Calculated properties

NaOsCl6 (P42/m) by r2SCAN+rVV10 → E_form -1.1 eV/atom
ordered NbRuSb₀.₅As₀.₅ (Pm) by r2SCAN → E_form -0.5 eV/atom
LaMgRu₂Ge₂ (P4mm) by r2SCAN → E_form -0.6 eV/atom
Co₂VO₃(PO₄) (Cm) by r2SCAN+U → E_form -2.1 eV/atom